Computed values

* wurtz-stannite Ag2CdS4Si, -0.8% biaxial strain in the (010) plane: HSE06 hybrid DFT first-shell Ag bond distance (max.) 2.587 Å, ε⊥ (normal to the (010) plane) 0.909 %
* Ag2Au3 (C2/m, #12), +2.4% biaxial strain in the (001) plane: r2SCAN meta-GGA first-shell Ag bond distance (max.) 2.981 Å, ε⊥ (normal to the (001) plane) -3.379 %
* BaCaIrAgN (Imma), -1% biaxial strain in the (001) plane: r2SCAN meta-GGA first-shell Ag bond distance (max.) 3.303 Å, ε⊥ (normal to the (001) plane) 0.954 %
* Ag2BGaSSe3 (P1, #1), +2% biaxial strain in the (001) plane: r2SCAN meta-GGA first-shell Ag bond distance (max.) 2.828 Å, ε⊥ (normal to the (001) plane) -3.050 %
* MgAg2Al2 (C2/m), +3.6% biaxial strain in the (001) plane: r2SCAN meta-GGA first-shell Ag bond distance (max.) 3.222 Å
* AgSr2 (Pnnm, #58), at 2 GPa: r2SCAN meta-GGA first-shell Ag bond distance (max.) 3.118 Å, volume change -8.811 %
* Ag3As11 (Cm, #8), +2% biaxial strain in the (001) plane: HSE06 hybrid DFT first-shell Ag bond distance (max.) 2.807 Å
* Ag2AuCa3Pt3Sr3 (C2, #5), -1.2% biaxial strain in the (100) plane: r2SCAN meta-GGA first-shell Ag bond distance (max.) 3.266 Å, ε⊥ (normal to the (100) plane) 0.890 %
* Ag2O3 (Fdd2, #43), -1.5% uniaxial strain along [001]: HSE06 hybrid DFT first-shell Ag bond distance (max.) 2.041 Å, average lateral strain 0.389 %
* AgCo2Zr2 (Immm, #71): r2SCAN meta-GGA first-shell Ag bond distance (max.) 2.634 Å
* ordered AgAlS0.5Te0.5Se (C2, #5), +1% biaxial strain in the (001) plane: r2SCAN meta-GGA first-shell Ag bond distance (max.) 2.789 Å, ε⊥ (normal to the (001) plane) -1.228 %
* AgPS (Pnma, #62), at 4.5 GPa: HSE06 hybrid DFT first-shell Ag bond distance (max.) 2.561 Å, volume change -6.586 %
* AgGeS2Se (C2/m, #12), -1.5% biaxial strain in the (001) plane: r²SCAN+D3(BJ) first-shell Ag bond distance (max.) 2.601 Å, ε⊥ (normal to the (001) plane) 1.623 %
* Ag3NiPd (P2/m, #10), at 16 GPa: DFT (PBEsol) first-shell Ag bond distance (max.) 2.765 Å, volume change -8.100 %
* Ag2NiO4Pd (P2/m, #10), +2% biaxial strain in the (001) plane: r2SCAN meta-GGA first-shell Ag bond distance (max.) 2.157 Å, ε⊥ (normal to the (001) plane) -2.054 %
* Ag4CaP2 (Cmmm, #65), at 5 GPa: r2SCAN meta-GGA first-shell Ag bond distance (max.) 2.890 Å, volume change -4.983 %
* AgAuIn3Sn (Pmm2, #25), at 4.5 GPa: r2SCAN meta-GGA first-shell Ag bond distance (max.) 2.820 Å, volume change -5.814 %
* Ag3Sb (Pmmn, #59), +0.75% biaxial strain in the (010) plane: r2SCAN meta-GGA first-shell Ag bond distance (max.) 3.158 Å, ε⊥ (normal to the (010) plane) -0.828 %
* ScAgSSe (Cm), -3% biaxial strain in the (010) plane: r2SCAN meta-GGA first-shell Ag bond distance (max.) 2.832 Å, ε⊥ (normal to the (010) plane) 2.406 %
* Ag2CdSSe3Si (Cm, #8), +2% biaxial strain in the (001) plane: HSE06 hybrid DFT first-shell Ag bond distance (max.) 2.667 Å, ε⊥ (normal to the (001) plane) -2.631 %
* Ag2GeHgSSe3 (Cm, #8), +0.5% biaxial strain in the (001) plane: r2SCAN meta-GGA first-shell Ag bond distance (max.) 2.678 Å, ε⊥ (normal to the (001) plane) -0.689 %
* Au6LiAg (Cmmm), +0.75% uniaxial strain along [010]: r2SCAN meta-GGA first-shell Ag bond distance (max.) 2.912 Å, average lateral strain -0.326 %
* CaAg2 (Imma), +1.5% biaxial strain in the (010) plane: r2SCAN meta-GGA first-shell Ag bond distance (max.) 3.464 Å, ε⊥ (normal to the (010) plane) -1.406 %
* Au4AgIn (C2/m), +0.8% uniaxial strain along [001]: r2SCAN meta-GGA first-shell Ag bond distance (max.) 3.006 Å, average lateral strain -0.357 %
* Ag4S3O3 (P1), -1% biaxial strain in the (100) plane: r2SCAN meta-GGA first-shell Ag bond distance (max.) 2.343 Å, ε⊥ (normal to the (100) plane) 2.005 %